DFT results

When an isolated sheet of ordered AlTe$_{0.5}$Se$_{0.5}$ is calculated with PBEsol (remark: doubtful), the electron affinity is 3.74 eV.